Calculated properties

* trigonal Mg3S2Se (P3m1, #156): PBE+D3(BJ) (remark: doubtful: it includes the strain energy of another functional's geometry) ΔHf -1.35 eV/atom
* monoclinic TaTiW2 (P2/m, #10): r2SCAN+SOC (remark: doubtful: it includes the strain energy of another functional's geometry) ΔHf -0.01 eV/atom
* hexagonal CoCu (P-6m2, #187): DFT (r2SCAN) (remark: doubtful: it includes the strain energy of another functional's geometry) ΔHf 0.12 eV/atom
* cubic ordered Sc0.75In0.25N (P-43m, #215): PET-OMat-S (machine-learned potential) ΔHf -1.24 eV/atom
* Y2O3 (R-3c): rSCAN (remark: doubtful: it includes the strain energy of another functional's geometry) ΔHf -3.90 eV/atom [measured: Y2O3 (C-type, Ia-3): formation enthalpy -1905 kJ/mol]
* hexagonal EuRh2Si (P63/mmc, #194): PBE+U ΔHf -0.76 eV/atom
* Ti2FeSeS2 (C2): DFT (PBEsol) ΔHf -1.01 eV/atom
* tetragonal YHfRu2 (P4/mmm, #123): DFT (PBE) ΔHf -0.55 eV/atom
* tetragonal Ti2AgIn (P4mm, #99): DFT (LDA) ΔHf -0.07 eV/atom
* tetragonal TiTaN2 (P4/mmm, #123): DFT (PBE) (remark: doubtful: it includes the strain energy of another functional's geometry) ΔHf -1.30 eV/atom
* rhombohedral Ca3BiPO8 (R3m, #160): DFT (PBE) (remark: doubtful: it includes the strain energy of another functional's geometry) ΔHf -2.11 eV/atom
* Ga3In2N5 (R-3m): DFT (r2SCAN) ΔHf -0.01 eV/atom
* tetragonal Ca2CoSi2O7 (P-421m, #113), FM: DFT (PBE) ΔHf -2.59 eV/atom
* tetragonal SnSi2Ge3 (I-4m2, #119): PET-OMat-S (machine-learned potential) ΔHf 0.07 eV/atom
* trigonal MgGeN2 (P3m1, #156): DFT (r2SCAN) (remark: doubtful: it includes the strain energy of another functional's geometry) ΔHf -0.49 eV/atom
* rhombohedral GaBNAs (R3m, #160): PET-MAD-S 1.6 (machine-learned potential) ΔHf -0.35 eV/atom
* tetragonal ordered NaAuSe0.5Te0.5 (P4mm, #99): DFT (LDA) ΔHf -0.41 eV/atom
* hexagonal ordered In0.75Ga0.25N (P63mc, #186): PET-OMAD-S (machine-learned potential) ΔHf -0.15 eV/atom
* CuAu-I ordered In0.5Ga0.5As (P-4m2, #115): DFT (r2SCAN) ΔHf -0.41 eV/atom
* tetragonal Al2NP (P-4m2, #115): DFT (LDA) ΔHf -0.96 eV/atom
* tetragonal Ba3ZrHf2O9 (P4/mmm, #123): SevenNet-0 (machine-learned potential) ΔHf -3.37 eV/atom
* YSc2In3N6 (C2): DFT (PBEsol) ΔHf -0.90 eV/atom
* tetragonal ordered MnSe0.25Te0.75 (P4mm, #99): rev-vdW-DF2 (remark: not the ground state; doubtful: it includes the strain energy of another functional's geometry) ΔHf -0.09 eV/atom
* AuAsO2 (R-3m): DFT (r2SCAN) (remark: doubtful: it includes the strain energy of another functional's geometry) ΔHf -0.38 eV/atom